Relaxed structures from a DFT study of Si on Hf's site near the interface of HfO2/SiO2 on Si(001)

They can include metastable forms and reference structures, such as a clean host or a free molecule. Learned potentials proposed many of the starting structures, and made any amorphous part.

A periodic cell (H4Hf32O130Si123, charge -1, net moment 1 μB), relaxed in HSE06:
289
Lattice="10.8885 0 0 0 10.8885 0 1.0762 -0.3654 37.9438" pbc="T T T"
O 2.903 2.656 0.182
Si 2.002 6.932 0.194
O 8.352 8.098 0.195
Si 9.544 9.2 0.267
Si 4.05 3.809 0.36
Si 4.082 9.296 0.371
Si 1.619 1.698 0.491
Si 7.224 6.968 0.512
Si 7.521 1.767 0.595
Si 9.192 3.531 0.657
Si 0.292 8.038 1.504
Si 2.835 10.855 1.606
Si 5.694 2.73 1.698
Si 2.992 5.426 1.685
Si 5.627 8.161 1.734
Si 8.516 10.854 1.686
Si 8.306 5.352 1.808
Si 0.112 2.724 1.906
Si 4.276 1.308 2.976
Si 9.804 6.741 2.991
Si 1.539 9.45 2.982
Si 7.046 9.537 3.028
Si 1.564 4.132 3.09
Si 4.323 6.763 3.101
Si 9.781 1.236 3.203
Si 6.932 4.071 3.18
Si 8.412 8.121 4.345
Si 5.645 -0.021 4.379
Si 2.934 2.687 4.362
Si 8.353 2.661 4.436
Si 2.919 8.142 4.381
Si 5.623 5.429 4.52
Si 0.215 5.45 4.453
Si 0.26 10.764 4.474
Si 1.608 1.315 5.766
Si 6.985 1.321 5.777
Si 4.25 4.028 5.794
Si 9.735 4.041 5.772
Si 1.575 6.805 5.782
Si 7.056 6.794 5.78
Si 9.736 9.443 5.787
Si 4.294 9.495 5.753
Si 2.957 -0.028 7.136
Si 8.367 -0.049 7.09
Si 0.218 2.673 7.107
Si 5.638 2.683 7.122
Si 2.912 5.422 7.115
Si 8.388 5.404 7.137
Si 5.667 8.144 7.116
Si 0.208 8.113 7.15
Si 4.314 1.333 8.505
Si 9.718 1.315 8.453
Si 6.999 4.038 8.476
Si 1.562 4.065 8.466
Si 4.296 6.763 8.467
Si 9.741 6.759 8.514
Si 1.576 9.485 8.479
Si 7.032 9.502 8.478
Si 11.058 -0.065 9.793
Si 5.696 -0.026 9.835
Si 2.954 2.74 9.8
Si 8.35 2.663 9.816
Si 5.648 5.401 9.826
Si 11.098 5.393 9.847
Si 2.957 8.135 9.823
Si 8.369 8.134 9.84
Si 1.562 1.336 11.035
Si 7.03 1.312 11.249
Si 9.685 4.04 11.159
Si 4.315 4.06 11.234
Si 1.587 6.775 11.18
Si 6.989 6.774 11.181
Si 4.361 9.483 11.17
Si 9.706 9.494 11.228
Si 2.972 0.043 12.349
Si 11.059 2.608 12.381
Si 8.344 5.425 12.517
Si 11.109 8.13 12.531
Si 5.675 2.686 12.604
Si 2.969 5.472 12.563
Si 5.684 8.128 12.594
Si 8.332 -0.087 12.651
Si 1.525 3.997 13.658
Si 1.673 9.564 13.694
Si 4.276 1.273 13.88
Si 9.784 1.282 13.882
Si 9.727 6.777 13.888
Si 7.017 4.085 13.96
Si 4.258 6.868 14.018
Si 7.008 9.43 14.11
Si 2.617 2.475 15.01
Si 10.926 5.135 15.011
Si 0.563 0.144 15.103
Si 8.721 2.937 15.122
Si 3.287 8.736 15.161
Si 5.095 10.356 15.172
Si 5.868 5.711 15.27
Si 8.24 7.801 15.427
O 1.567 1.348 15.563
O 9.833 4.044 15.633
O 7.061 6.721 15.742
H 0.813 5.753 16.111
O 3.032 3.288 16.365
O 8.141 2.185 16.462
O 11.206 10.214 16.516
H 5.367 -0.109 16.577
O 2.507 8.628 16.646
O 5.178 5.301 16.697
O 8.901 8.051 16.935
Si 1.293 9.33 17.474
Si 2.571 3.351 17.904
Si 7.87 2.657 17.973
O 6.451 3.434 17.989
O 10.034 5.892 18.002
O 1.059 3.961 18.06
Si 5.313 4.571 18.111
Si 9.798 7.484 18.165
O 11.237 8.217 18.177
O 2.627 1.873 18.534
O 9.214 3.446 18.46
O 3.811 4.161 18.598
Si 10.49 4.461 18.618
O 1.951 10.226 18.66
O 7.573 1.394 18.917
O 5.916 5.504 19.301
Si 2.041 0.725 19.479
O 9.066 7.738 19.632
O 11.431 1.214 19.902
O 6.681 10.032 19.979
Si 7.56 0.497 20.238
O 10.69 4.663 20.205
O 9.134 0.171 20.529
O 2.921 0.573 20.825
Si 6.355 5.135 20.812
Si 10.4 0.971 21.092
O 7.798 4.489 21.112
Si 9.22 7.943 21.231
Hf 6.003 8.764 21.299
O 5.268 4.112 21.482
O 6.355 6.607 21.517
O 7.065 1.212 21.593
O 3.261 5.718 21.729
O 10.364 8.894 21.696
Hf 9.693 4.399 21.812
O 10.03 2.352 21.933
O 4.168 8.2 21.931
O 7.853 8.496 22.031
O 9.328 6.519 22.07
O 2.809 3.133 22.195
Si 3.883 4.321 22.25
O 1.588 7.681 22.211
O 11.09 0.247 22.375
Si 3.044 7.149 22.423
O 5.394 10.26 22.535
Hf 3.128 1.019 22.724
O 11.269 4.73 23.147
Hf 0.729 9.212 23.18
Hf 7.571 6.588 23.319
O 2.627 9.969 23.328
Hf 6.549 0.862 23.476
O 4.844 1.924 23.528
O 1.616 1.764 23.797
O 3.85 4.518 23.917
O 8.849 4.814 23.944
O 6.462 4.997 23.907
Hf 10.44 1.499 23.997
O 8.403 1.938 24.046
O 3.386 7.136 24.077
O 5.901 7.585 24.071
Hf 4.488 9.184 24.138
Hf 1.83 3.785 24.21
Hf 10.46 5.997 24.663
O 11.468 7.813 24.7
O 8.767 7.37 24.764
O 6.351 10.142 24.787
O 10.598 10.573 24.802
Hf 7.498 3.582 25.053
Hf 5.028 5.92 25.057
O 3.872 0.297 25.157
O 10.995 3.005 25.316
O 1.391 5.46 25.419
O 6.507 1.691 25.513
Hf 4.482 2.257 25.72
O 3.619 8.74 25.946
O 2.648 3.043 25.995
O 5.588 4.034 26.017
Hf 2.155 7.281 26.062
O 6.68 6.389 26.43
O 9.863 5.923 26.574
O 3.761 5.994 26.598
Hf 6.836 -0.17 26.676
O 8.517 9.597 26.738
Hf 8.472 7.421 26.775
O 7.959 3.783 26.936
O 1.309 9.111 26.922
Hf 10.517 10.364 26.875
Hf 3.119 10.457 26.948
O 1.474 0.739 26.985
O 9.876 1.381 27.099
Hf 0.923 2.674 27.228
O 4.482 1.215 27.459
O 5.643 9.462 27.529
Hf 6.503 4.984 27.966
O 10.101 7.84 28.024
O 1.949 6.863 28.099
O 7.115 1.193 28.17
O 10.342 3.845 28.212
Hf 8.783 2.455 28.404
O 2.116 3.845 28.533
O 4.851 3.898 28.584
Hf 3.442 5.479 28.641
O 8.135 6.136 28.564
Hf 10.064 5.8 28.798
O 2.965 9.643 28.839
O 5.205 6.591 28.88
O 10.676 10.269 28.907
Hf 0.94 8.5 28.989
Hf 5.443 1.905 29.282
Hf 5.478 8.624 29.345
O 7.236 3.486 29.418
O 11.637 1.88 29.592
O 5.232 -0.1 29.919
O 3.52 1.682 29.987
O 7.283 8.634 30.011
O 11.16 6.918 30.151
O 9.097 1.746 30.264
Hf 2.136 3.028 30.381
O 3.003 5.237 30.6
Hf 3.338 10.508 30.613
Hf 10.716 0.406 30.709
O 9.566 4.61 30.738
O 1.305 9.437 30.846
O 4.253 8.645 30.932
O 9.653 9.022 31.2
O 5.68 2.728 31.301
Hf 7.843 3.303 31.398
Si 8.058 8.831 31.419
O 1.803 0.99 31.768
O 1.08 4.387 31.851
Si 10.4 4.817 32.113
O 7.161 4.989 32.101
Hf 11.179 7.973 32.078
O 3.325 3.632 32.228
O 2.268 6.94 32.217
O 7.525 10.162 32.158
Si 2.52 5.206 32.276
O 7.821 7.539 32.338
O 9.891 0.462 32.519
Si 4.697 2.828 32.602
O 7.676 1.861 32.702
O 10.386 6.272 32.726
O 3.16 9.976 32.79
O 4.115 1.341 32.938
Si 6.925 6.331 32.944
O 5.385 6.826 32.873
Hf 3.839 8.009 32.893
Si 8.342 0.428 32.977
Si 2.671 0.602 33.118
O 9.828 3.672 33.139
O 5.325 3.5 33.931
O 11.151 8.801 33.874
O 2.594 5.281 33.963
O 1.888 0.815 34.465
O 7.387 6.028 34.456
O 8.089 0.127 34.557
Si 9.999 3.482 34.798
O 3.341 7.666 34.758
O 11.524 2.957 35.166
Si 2.456 6.387 35.2
O 8.809 2.52 35.27
O 9.325 7.545 35.318
Si 10.835 8.13 35.315
O 3.44 2.63 35.427
Si 5.062 2.915 35.445
O 9.675 4.936 35.397
O 11.818 6.849 35.427
O 6.159 1.701 35.535
Si 8.578 6.136 35.531
Si 7.753 1.32 35.594
Si 1.936 2.011 35.567
O 11.011 9.105 36.62
O 5.41 3.863 36.715
O 2.856 5.814 36.675
O 1.848 1.289 37.002
O 7.87 6.034 36.981
O 8.103 0.829 37.075
H 5.811 9.527 37.119
H 10.75 3.583 37.272
O 4.111 7.779 37.784

A periodic cell (H4Hf33O130Si122), relaxed in r2SCAN:
289
Lattice="10.8885 0 0 0 10.8885 0 1.0762 -0.3654 37.9438" pbc="T T T"
O 2.877 2.742 0.158
O 8.362 8.162 0.189
Si 9.531 9.295 0.23
Si 4.039 3.887 0.294
Si 2.022 7.048 0.348
Si 1.613 1.75 0.443
Si 4.122 9.394 0.402
Si 7.256 7.012 0.52
Si 7.52 1.836 0.599
Si 9.212 3.598 0.63
Si 0.277 8.159 1.535
Si 2.855 0.061 1.613
Si 8.524 0.041 1.692
Si 5.689 2.822 1.673
Si 3.037 5.483 1.725
Si 5.659 8.22 1.739
Si 8.347 5.414 1.817
Si 0.127 2.783 1.881
Si 4.294 1.396 2.978
Si 9.821 6.819 3.009
Si 1.558 9.543 2.998
Si 7.068 9.598 3.035
Si 1.583 4.179 3.087
Si 4.364 6.825 3.123
Si 9.802 1.306 3.2
Si 6.95 4.136 3.172
Si 5.658 0.045 4.38
Si 8.367 2.722 4.444
Si 2.949 2.75 4.383
Si 2.936 8.204 4.389
Si 8.425 8.186 4.369
Si 0.276 -0.044 4.494
Si 0.239 5.509 4.455
Si 5.66 5.491 4.541
Si 1.623 1.383 5.791
Si 7 1.378 5.788
Si 4.27 4.095 5.807
Si 9.751 4.105 5.78
Si 1.594 6.862 5.793
Si 7.076 6.856 5.808
Si 9.754 9.511 5.802
Si 4.309 9.559 5.763
Si 8.378 0.008 7.119
Si 0.229 2.737 7.137
Si 5.652 2.741 7.144
Si 2.928 5.481 7.143
Si 5.678 8.204 7.144
Si 2.968 0.028 7.162
Si 8.406 5.461 7.166
Si 0.222 8.17 7.171
Si 4.328 1.388 8.529
Si 9.731 1.37 8.484
Si 1.576 4.123 8.497
Si 7.013 4.093 8.505
Si 4.311 6.818 8.5
Si 9.758 6.816 8.542
Si 1.586 9.538 8.506
Si 7.043 9.558 8.511
Si 11.068 -0.016 9.839
Si 2.966 2.789 9.843
Si 5.704 0.031 9.875
Si 8.357 2.712 9.859
Si 11.107 5.446 9.891
Si 5.66 5.452 9.872
Si 2.961 8.184 9.865
Si 8.378 8.182 9.884
Si 1.573 1.385 11.083
Si 9.693 4.088 11.204
Si 1.592 6.822 11.226
Si 7 6.821 11.233
Si 4.363 9.54 11.206
Si 7.035 1.362 11.296
Si 4.326 4.107 11.282
Si 9.715 9.539 11.277
Si 2.975 0.087 12.413
Si 11.066 2.656 12.441
Si 2.968 5.512 12.615
Si 8.347 5.462 12.586
Si 5.685 8.183 12.642
Si 11.114 8.171 12.59
Si 8.333 -0.04 12.706
Si 5.681 2.727 12.669
Si 1.532 4.038 13.723
Si 1.675 9.605 13.754
Si 4.284 1.309 13.948
Si 9.79 1.322 13.934
Si 9.738 6.812 13.95
Si 7.018 4.12 14.037
Si 4.256 6.916 14.055
Si 7.003 9.481 14.17
Si 2.62 2.507 15.078
Si 10.941 5.176 15.091
Si 0.557 0.173 15.173
Si 8.729 2.962 15.195
Si 3.277 8.764 15.234
Si 5.846 5.758 15.321
Si 5.093 10.395 15.26
Si 8.235 7.839 15.472
O 1.567 1.378 15.625
O 9.847 4.074 15.694
O 7.052 6.76 15.781
H 0.845 5.8 16.174
O 3.041 3.326 16.417
O 8.164 2.177 16.513
O 11.188 10.227 16.567
H 5.368 -0.062 16.661
O 5.097 5.395 16.724
O 2.475 8.626 16.693
O 8.9 8.092 16.961
Si 1.269 9.338 17.541
O 6.445 3.525 17.891
Si 7.834 2.698 18.009
Si 2.567 3.367 17.964
O 10.013 5.895 17.985
O 1.042 3.956 18.087
Si 5.288 4.629 18.125
Si 9.77 7.485 18.199
O 11.209 8.227 18.236
O 9.194 3.456 18.507
O 2.662 1.881 18.57
O 3.8 4.2 18.644
Si 10.474 4.478 18.649
O 1.954 10.24 18.695
O 7.426 1.476 18.959
O 5.921 5.55 19.298
Si 2.053 0.741 19.524
O 8.978 7.706 19.628
O 11.438 1.258 19.889
O 6.65 10.039 19.961
Si 7.515 0.513 20.24
O 10.69 4.73 20.222
O 9.112 0.223 20.416
Si 6.35 5.152 20.811
O 2.917 0.556 20.871
Si 10.367 1.002 21.045
O 7.793 4.494 21.082
Si 9.164 7.954 21.224
Hf 5.973 8.768 21.287
O 5.249 4.116 21.439
O 6.346 6.624 21.516
O 7.063 1.176 21.633
O 10.331 8.919 21.582
O 3.222 5.713 21.656
Hf 9.679 4.427 21.825
O 9.995 2.381 21.89
O 4.125 8.191 21.889
O 7.82 8.537 22.044
O 9.285 6.547 22.083
O 1.523 7.664 22.127
O 2.802 3.108 22.165
Si 3.852 4.32 22.194
O 11.014 0.245 22.328
Si 2.982 7.14 22.357
O 5.372 10.241 22.545
Hf 3.108 1.003 22.788
O 11.249 4.777 23.142
Hf 0.661 9.191 23.114
Hf 7.541 6.599 23.333
O 2.548 9.916 23.27
Hf 6.539 0.824 23.515
O 4.869 1.94 23.549
O 1.547 1.778 23.739
O 6.431 4.973 23.833
Hf 10.391 1.492 23.948
O 3.802 4.549 23.855
O 8.817 4.825 23.943
O 8.37 1.945 24.006
O 3.309 7.147 24.029
O 5.845 7.574 24.046
Hf 4.412 9.146 24.085
Hf 1.799 3.792 24.171
O 11.421 7.774 24.632
Hf 10.381 5.991 24.727
O 10.589 10.561 24.734
O 8.68 7.412 24.798
O 6.184 10.118 24.864
O 3.687 0.322 25.003
Hf 7.464 3.569 25.024
Hf 5 5.888 24.991
O 10.94 3.031 25.256
O 6.527 1.645 25.527
O 1.329 5.433 25.46
Hf 4.492 2.191 25.692
O 2.656 2.98 25.908
O 5.543 3.981 25.939
Hf 2.12 7.268 25.983
O 3.664 8.737 25.967
O 6.645 6.247 26.347
O 3.717 5.974 26.513
O 8.546 9.719 26.547
O 9.73 5.937 26.602
Hf 6.765 10.613 26.735
Hf 8.248 7.546 26.795
O 1.231 9.073 26.817
Hf 2.978 10.448 26.831
Hf 10.468 10.379 26.801
O 1.396 0.742 26.861
O 7.933 3.722 26.92
O 9.852 1.407 27.046
Hf 0.857 2.67 27.143
O 4.609 0.891 27.324
O 6.373 8.821 27.547
Hf 6.449 4.894 27.917
O 1.877 6.824 28.023
O 9.949 7.887 28.003
O 7.167 1.102 28.18
O 10.318 3.858 28.213
Hf 8.793 2.442 28.393
O 2.141 3.715 28.358
O 4.814 3.677 28.465
Hf 3.345 5.391 28.496
O 7.992 6.137 28.565
Hf 9.928 5.82 28.724
O 2.856 9.605 28.713
O 5.153 6.39 28.869
Hf 0.864 8.473 28.901
O 10.658 10.263 28.859
Hf 5.478 1.803 29.212
O 11.654 1.786 29.442
O 7.207 3.425 29.394
Hf 5.644 8.387 29.398
O 5.285 10.528 29.685
O 3.582 1.478 29.877
O 11.079 6.904 30.104
Hf 2.202 2.898 30.227
O 9.124 1.752 30.278
O 7.319 8.358 30.29
O 2.784 5.114 30.387
Hf 3.369 10.326 30.487
Hf 10.728 0.397 30.664
O 9.426 4.624 30.726
O 1.344 9.329 30.781
O 4.281 8.519 30.892
O 5.708 2.562 31.235
O 9.742 9.059 31.184
Hf 7.779 3.229 31.387
Si 8.215 8.696 31.579
O 1.848 0.884 31.66
O 11.774 3.688 31.669
Si 10.412 4.516 31.98
Hf 11.279 7.929 31.993
O 3.372 3.436 32.088
O 7.084 4.929 32.093
O 2.385 7.175 32.282
O 7.61 9.979 32.35
Hf 2.245 5.158 32.386
O 9.928 0.463 32.515
Si 4.725 2.688 32.542
O 8.277 7.323 32.462
O 11.085 5.87 32.583
O 7.647 1.754 32.69
O 3.174 9.91 32.747
O 5.676 7.038 32.887
Si 8.397 0.369 33.021
Si 2.694 0.543 33.029
O 4.182 1.212 32.952
Si 7.096 6.275 32.965
Hf 4.005 8.079 32.971
O 9.665 3.664 33.155
O 11.089 8.718 33.808
O 5.33 3.433 33.854
O 2.638 5.257 34.311
O 1.9 0.778 34.381
O 7.478 5.869 34.482
O 8.181 0.144 34.624
Si 9.98 3.468 34.793
O 3.496 7.656 34.835
O 11.503 2.895 35.088
O 8.759 2.584 35.339
O 9.351 7.512 35.337
Si 10.832 8.173 35.311
O 3.437 2.598 35.379
Si 5.055 2.903 35.384
O 9.802 4.941 35.418
Si 2.538 6.468 35.392
O 6.149 1.686 35.541
Si 1.935 1.967 35.489
Si 7.747 1.335 35.62
Si 8.646 6.085 35.563
O 1.023 7.004 35.569
O 5.389 3.895 36.64
O 10.938 9.227 36.577
O 2.87 5.894 36.877
O 1.849 1.282 36.955
O 7.927 6.003 37.014
O 8.081 0.848 37.113
H 5.842 9.602 37.135
H 10.801 3.639 37.252
O 4.123 7.884 37.87
